First-principles data

MoSi2 [I4/mmm], Ca diffusing by the vacancy mechanism, on Si's site, paired with a vacancy of Si by r²SCAN (remark: not checked against measurements; may not be converged with the cell's size) -> solute–vacancy binding enthalpy at 0 K (positive when the pair is bound) 1.08 eV
WC [P-6m2], Sb diffusing by the vacancy mechanism, on C's site, paired with a vacancy of C by r²SCAN (remark: not checked against measurements) -> solute–vacancy binding enthalpy at 0 K (positive when the pair is bound) 0.26 eV
V2N [P-31m], Ge migration by the vacancy mechanism, on V's site, paired with a vacancy of V by optB86b-vdW on r2SCAN geometries (remark: not checked against measurements; the host rearranges differently round the pair and the lone vacancy) -> solute–vacancy binding enthalpy at 0 K (positive when the pair is bound) 1.07 eV
TiB2 [P6/mmm], Fe diffusing by the vacancy mechanism, on Ti's site, paired with a vacancy of Ti by r²SCAN (remark: not checked against measurements; may not be converged with the cell's size) -> solute–vacancy binding enthalpy at 0 K (positive when the pair is bound) 0.04 eV
IrAl [Pm-3m], Mo migration by the vacancy mechanism, on Al's site, paired with a vacancy of Al by r²SCAN (remark: not checked against measurements; the ideal crystal is unstable in this method) -> solute–vacancy binding enthalpy at 0 K (positive when the pair is bound) 0.14 eV
TaN [P-6m2], Bi diffusing by the vacancy mechanism, on Ta's site, paired with a vacancy of Ta by optB86b-vdW on r2SCAN geometries (remark: not checked against measurements; a structure wasn't relaxed in its final electronic state) -> solute–vacancy binding enthalpy at 0 K (positive when the pair is bound) 0.85 eV
Ni3Si [Pm-3m], Re diffusing by the vacancy mechanism, on Ni's site, paired with a vacancy of Ni by PBEsol on r2SCAN geometries (remark: not checked against measurements) -> solute–vacancy binding enthalpy at 0 K (positive when the pair is bound) 0.18 eV
TaSi2 [P6222], Re diffusing by the vacancy mechanism, on Ta's site, paired with a vacancy of Ta by PBEsol on r2SCAN geometries (remark: not checked against measurements) -> solute–vacancy binding enthalpy at 0 K (positive when the pair is bound) 0.32 eV
HfC [Fm-3m], Si diffusing by the vacancy mechanism, on C's site, paired with a vacancy of C by PBEsol on r2SCAN geometries (remark: not checked against measurements) -> solute–vacancy binding enthalpy at 0 K (positive when the pair is bound) 0.13 eV
OsAl [Pm-3m], Mo diffusing by the vacancy mechanism, on Al's site, paired with a vacancy of Al by RPBE on r2SCAN geometries (remark: not checked against measurements; in the lowest pair an atom of Os has filled the Al vacancy and left its own site empty) -> solute–vacancy binding enthalpy at 0 K (positive when the pair is bound) 0.12 eV
CuAl2 [I4/mcm], Y migration by the vacancy mechanism, on Al's site, paired with a vacancy of Al by r²SCAN (remark: not checked against measurements) -> solute–vacancy binding enthalpy at 0 K (positive when the pair is bound) 1.56 eV
Ti2N [P42/mnm], La diffusing by the vacancy mechanism, on Ti's site, paired with a vacancy of Ti by PBEsol on r2SCAN geometries (remark: not checked against measurements; the host rearranges differently round the pair and the lone vacancy) -> solute–vacancy binding enthalpy at 0 K (positive when the pair is bound) 1.98 eV
Ta2C [P-3m1], Nb diffusing by the vacancy mechanism, on Ta's site, paired with a vacancy of Ta by PBEsol on r2SCAN geometries (remark: not checked against measurements) -> solute–vacancy binding enthalpy at 0 K (positive when the pair is bound) 0.07 eV
TaC [Fm-3m], Ir diffusing by the vacancy mechanism, on Ta's site, paired with a vacancy of Ta by r²SCAN (remark: not checked against measurements) -> solute–vacancy binding enthalpy at 0 K (positive when the pair is bound) 0.40 eV
NbSi2 [P6222], Pd diffusing by the vacancy mechanism, on Si's site, paired with a vacancy of Si by PBEsol on r2SCAN geometries (remark: not checked against measurements) -> solute–vacancy binding enthalpy at 0 K (positive when the pair is bound) 0.26 eV
Mo3Si [Pm-3n], Ru diffusing by the vacancy mechanism, on Mo's site, paired with a vacancy of Mo by optB86b-vdW on r2SCAN geometries (remark: not checked against measurements) -> solute–vacancy binding enthalpy at 0 K (positive when the pair is bound) 0.44 eV
RhAl [Pm-3m], Cr diffusing by the vacancy mechanism, on Rh's site, paired with a vacancy of Rh by PBEsol on r2SCAN geometries (remark: not checked against measurements) -> solute–vacancy binding enthalpy at 0 K (positive when the pair is bound) 0.09 eV
MoP [P-6m2], Ge diffusing by the vacancy mechanism, on P's site, paired with a vacancy of P by RPBE on r2SCAN geometries (remark: not checked against measurements) -> solute–vacancy binding enthalpy at 0 K (positive when the pair is bound) 0.01 eV
Ru2Al3 [I4/mmm], La diffusing by the vacancy mechanism, on Ru's site, paired with a vacancy of Ru by PBEsol on r2SCAN geometries (remark: not checked against measurements) -> solute–vacancy binding enthalpy at 0 K (positive when the pair is bound) 1.58 eV
AuAl2 [Fm-3m], Mn migration by the vacancy mechanism, on Al's site, paired with a vacancy of Al by r²SCAN (remark: not checked against measurements) -> solute–vacancy binding enthalpy at 0 K (positive when the pair is bound) 0.05 eV
NbB2 [P6/mmm], Li diffusing by the vacancy mechanism, on Nb's site, paired with a vacancy of Nb by PBEsol on r2SCAN geometries (remark: not checked against measurements) -> solute–vacancy binding enthalpy at 0 K (positive when the pair is bound) 0.01 eV
TiSi [Pnma], Rh migration by the vacancy mechanism, on Ti's site, paired with a vacancy of Ti, axes b < c < a by r²SCAN (remark: not checked against measurements) -> solute–vacancy binding enthalpy at 0 K (positive when the pair is bound) 0.52 eV
Ni2Si [Pnma], Li diffusing by the vacancy mechanism, on Ni's site, paired with a vacancy of Ni, axes b < a < c by optB86b-vdW on r2SCAN geometries (remark: not checked against measurements) -> solute–vacancy binding enthalpy at 0 K (positive when the pair is bound) 0.11 eV
NiAl [Pm-3m], Cd diffusing by the vacancy mechanism, on Ni's site, paired with a vacancy of Ni by RPBE on r2SCAN geometries (remark: not checked against measurements) -> solute–vacancy binding enthalpy at 0 K (positive when the pair is bound) 0.12 eV